Q: What does a tunnelling model on HSE06+SOC give for the Si/amorphous Ti₀.₃₃Si₀.₆₇ interface (sample 3) with B in place of Si at site 2 of layer 1 (neighboring atoms: 1 Ti and 4 Si)?
A: The log₁₀[ρ_c/(Ω cm²)] is -8.69.

Q: What does a tunnelling model on HSE06+SOC give for the antimony dopant replacing silicon at site 6 of atomic plane 4 (coordinated by 4 Si) at the interface between silicon and amorphous Ti₀.₅₀Si₀.₅₀, wide sample 6?
A: The log₁₀[ρ_c/(Ω cm²)] is -9.34.

Q: What does a tunnelling model on HSE06+SOC give for P in a void of the film (site 1, with 1 Ti, 2 Ge and 4 Si as neighbours) at a contact of amorphous Ti0.50(Si,Ge)0.50 on Si0.5Ge0.5, sample 14?
A: The log₁₀[ρ_c/(Ω cm²)] is -8.75.

Task: estimate the a tunnelling model on HSE06+SOC result for As for Si in plane 1 (site 1, with 2 Ge and 2 Si as neighbours) at a contact of amorphous Ti0.33(Si,Ge)0.67 on Si0.5Ge0.5, sample 2.
Answer: log₁₀[ρ_c/(Ω cm²)] -8.85

Q: What does a tunnelling model on HSE06+SOC give for P for Si in the film (site 11, with 8 Ti and 1 Si as neighbours) at a contact of amorphous Ti0.50Si0.50 on Si, sample 14?
A: The log₁₀[ρ_c/(Ω cm²)] is -9.13.